Simulation summary

Q: What does LAK on r2SCAN geometries give for an H atom (neighbours Ga at 1.73 Å (which has 3 O), Zn at 1.73 Å (4 O); nearest O at 2.61 and 2.62 Å) at an O vacancy holding one H (charge 0; as H on metal; the missing O was bonded to 2 Ga and 1 Zn; nearest metals Ga at 1.8 Å, Zn at 2.0 Å, Ga at 2.4 Å, Zn at 2.5 Å and Zn at 3.1 Å) in amorphous multicomponent oxide with In, Ga and Zn cations in a mole ratio of 1:3:6 (remark: a learned potential made the glass; it may ionize in a larger cell; this form is never the stable one in HSE06)?
A: The net s spin on the atom (in its PAW sphere) is 0.037 electrons.

Q: What does r2SCAN+rVV10//rev-vdW-DF2 give for Ir(CH<sub>2</sub>CHCCH<sub>2</sub>)* → Ir* + CH<sub>2</sub>CHCCH<sub>2</sub>* on the Ir(111) surface (remark: this method puts whole depositions too far uphill)?
A: The reaction energy (each species adsorbed separately) is -0.09 eV.

Task: estimate the harmonic transition-state theory on optB88-vdW//rev-vdW-DF2 result for surface decomposition of SiClI<sub>2</sub>* to SiClI* + I* on the Si termination of NiSi<sub>2</sub>(111) (remark: the same calculation in rev-vdW-DF2 missed its lab check on barriers).
Answer: log10 of the forward rate constant in s⁻¹ (200 °C) 7.6, log10 of the forward rate constant in s⁻¹ (300 °C) 8.5, log10 of the forward rate constant in s⁻¹ (400 °C) 9.2 and log10 of the backward rate constant in s⁻¹ (300 °C, per site at unit coverages) 7.6

Q: What does HSE give for interstitial Cl (Cl<sub>i</sub>) in alpha-gallium(III) nitride (remark: a lower state may be missing; this method missed its lab check)?
A: The highest stable charge is 1 e and the lowest stable charge is -1 e.

Task: estimate the r²SCAN result for interstitial B in monoclinic HfO2 [P21/c] (net spin 1 μB at charge +2 and 0 μB at charge +1, in a metastable form at charge +2) (remark: one charge is never the lowest (negative U); the host also self-traps holes; such energies were too low in their lab check).
Answer: vertical emission energy if radiative (hole capture at charge +1) 0.96 eV and vertical photoionization energy (hole release from charge +2) 3.66 eV

Task: estimate the RPBE on r2SCAN geometries result for shear displacement of 1/3[1-100] across the (0001) slip plane in rhenium (Re) [#194] (2% biaxial compressive strain in the plane) (remark: not checked against measurements).
Answer: unstable stacking fault energy (relaxed only along the normal) 716 mJ/m² and fault energy after the whole slip (relaxed only along the normal) 202 mJ/m²

Q: What does harmonic transition-state theory on optB88-vdW//rev-vdW-DF2 give for the reaction cyclo[CH2CHCHCHCHCH]* → C6H6* + H* on Si-terminated C49-TiSi2(021) (axes a < c < b) (remark: the same calculation in rev-vdW-DF2 missed its lab check on barriers)?
A: The log10 of the backward rate constant in s⁻¹ (300 °C, per site at unit coverages) is 2.2.

Q: What does HSE give for Ti on Mo's site beside a vacancy of Te in free-standing monolayer 2H-MoTe2 (remark: a lower bound, as the guest's own compounds aren't counted; not checked against measurements)?
A: The formation energy when neutral (Mo-rich, with Ti from hcp Ti) is 1.18 eV and the formation energy when neutral (Te-rich, with Ti from hcp Ti) is 0.68 eV.

Q: What does r2SCAN-D4//ωB97X-D3(BJ) give for the gas-phase dissociative ionization e⁻ + Hnacnac → CH3NC(CH3)CHCCH3 + NHMe⁺ (rearranged) + 2 e⁻ (parent molecule: N,N'-dimethyl-2,4-pentanediimine (enamine))?
A: The thermochemical threshold energy at 0 K is 10.37 eV.

Task: estimate the transition-state theory on RPBE//r2SCAN+rVV10 result for the reaction SnCl4(g) + H* → SnCl3* + HCl(g) (exchange with a surface group; the two bonds swap partners) at a surface Ge atom next to Si on H-terminated Si(001)-(2×1) (2.36 nm² surface cell) (remark: not checked against measurements; a lower path may exist).
Answer: log10 of the rate of crossing the barrier in s⁻¹ (from the gas at 1 Torr, per free site, 400 °C) -12.7, log10 of the rate of crossing the barrier in s⁻¹ (from the gas at 1 Torr, per free site, 600 °C) -9.2, log10 of the rate of crossing the barrier in s⁻¹ (from the gas at 1 Torr, per free site, 800 °C) -7.0 and log10 of the rate of crossing the barrier in s⁻¹ (from the gas at 1 Torr, per free site, 1000 °C) -5.4

Q: What does ωB97M-V//ωB97X-D3(BJ) give for loss of F⁺ from gas-phase SiF<sub>3</sub>(OSiH<sub>3</sub>)⁺ leaving neutral SiF<sub>2</sub>(OSiH<sub>3</sub>) (remark: not checked against measurements)?
A: The dissociation energy at 0 K is 13.29 eV.

Q: What does r2SCAN-D4//PBE0-D3(BJ) give for the gas-phase reaction Si(NH2)3(NMe2) → Si(NH2)2(NMe2) + NH2 (remark: not checked against measurements)?
A: The bond dissociation enthalpy at 298 K is 439.3 kJ/mol.

Q: What does HSE give for B on Si's site next to Te on Si's site in diamond cubic Si [Fd-3m] (in its lowest form at each charge)?
A: The lowest principal value of the elastic dipole (positive if it expands the crystal) (charge +1, Fermi level at the valence band top) is -3.1 eV, the middle principal value of the elastic dipole (positive if it expands the crystal) (charge +1, Fermi level at the valence band top) is -3.1 eV and the highest principal value of the elastic dipole (positive if it expands the crystal) (charge +1, Fermi level at the valence band top) is -1.0 eV.

Q: What does binary-encounter-Bethe (BEB) theory on Hartree-Fock orbitals with an ωB97M-V threshold give for gaseous Ti(NH2)4 (name: tetraamidotitanium) (remark: not checked against measurements; Hartree-Fock's electronic state may differ from DFT's)?
A: The electron-impact ionization rate coefficient (Maxwellian electrons, kT = 2 eV) is 5.4e-16 m³/s, the electron-impact ionization rate coefficient (Maxwellian electrons, kT = 3 eV) is 3.7e-15 m³/s, the electron-impact ionization rate coefficient (Maxwellian electrons, kT = 5 eV) is 2.1e-14 m³/s and the electron-impact ionization rate coefficient (Maxwellian electrons, kT = 10 eV) is 1e-13 m³/s.

Q: What does ωB97M-V//r2SCAN+rVV10 give for the reaction Zn(NMe2)* + F* → Zn vacancy + ZnF(NMe2)(g) at a top Zn atom (originally bonded to 5 F) on ZnF<sub>2</sub>(110) (1.65 nm² surface cell) (remark: not checked against measurements)?
A: The desorption energy of the etch product is 3.50 eV.

Task: estimate the PBE0-D3(BJ) result for the gas-phase reaction [Ga(vinyl)3]2 → 2 Ga(vinyl)3 (remark: not checked against measurements; the dimer is a loose pair).
Answer: dissociation enthalpy at 298 K 64.8 kJ/mol and reaction entropy at 298 K and 1 bar 180 J/(mol K)